Calculated properties

PdZn3 in I4/mmm was studied in WC, where its electronic DOS in a window of about ±0.2 eV centered on the Fermi energy equals 0.221 states/eV per atom and its average Fermi velocity equals 10.50 10⁵ m/s.